compound; space group; case; functional; remark; result; expt.
D022 TaPd3; I4/mmm; -; r²SCAN; -; "unit-cell parameter a 3.8958 Å; unit cell dimension c 8.0083 Å"; a = 3.88, c = 7.978 Å (D022)
Cu(111) (clean surface); -; "reaction CH3S* + H2 → MeSH + H* at a full inhibitor layer of methanethiol (bound by MeSH → CH3S* + ½ H2; 6.1 per nm²), 1.48 nm² cell"; r2SCAN+rVV10; this method missed its lab check on layers' densities and losses; "energy of the adsorbed products relative to the separated reactants 0.49 eV; energy of the separated products relative to the separated reactants 1.16 eV; ΔE_rxn (separated reactants → separated products, surface annealed) 0.91 eV; byproduct desorption energy, E_des 0.67 eV"; -